{"formula": "bare Ru(0001) following oxygen adsorption, 23.8 × 10¹⁴ cm⁻² O added", "case": "reaction 1/2 O2(g) → O(surface), A = 0.76 nm² per surface cell", "xc": "rev-vdW-DF2//r2SCAN+rVV10", "remark": "r2SCAN+rVV10 missed its lab check; a rebuilt layer, which a real surface needn't reach; r2SCAN+rVV10's magnetism here may be an artefact", "integral reaction energy at this coverage, averaged from zero coverage [eV]": -1.74, "ΔEr averaged over the coverage interval starting at 15.9 nm⁻² and ending at this coverage [eV]": -0.59}
{"formula": "polar orthorhombic (Pca21) ZrO2 with Y on 12.5% of the cation sites and F on 6.25% of the anion sites", "case": "stress-free, one quasi-random Zr28Y4O60F4 cell, single domain, axis 1 the long one and 3 along the polarization as counted from fluorite", "xc": "DFT-LDA", "remark": "not checked against measurements", "stiffness coefficient C44 [GPa]": 80, "stiffness coefficient C55 [GPa]": 84, "stiffness coefficient C66 [GPa]": 115}